YZnIn6 (P4/mmm), Pb substituting for In (site 1 of 2), 1 in 24 | HSE06 | D(E) averaged from about 0.4 eV below to about 0.4 eV above EF: 0.418 states/eV per atom
Ge₃Se₂Te (P3m1, no. 156), S substitutional on Se (SSe) (site 2 of 2), substituted fraction x = 1/8 | TASK | theoretical largest energy gap near the Fermi level: 0.752 eV | theoretical occupied-unoccupied gap: 0.752 eV
Ag₃Te (P6₃/mmc, no. 194) | HSE06 (remark: doubtful: it includes the strain energy of another functional's geometry) | formation energy per atom: -0.03 eV/atom
Al₉WNbTi (Cm, no. 8), neutral Al vacancy defect (VAl) (next to 8 Al, 3 Ti and 1 W), 36-atom simulation cell, with respect to the elemental phases | PBEsol | E_form: 2.22 eV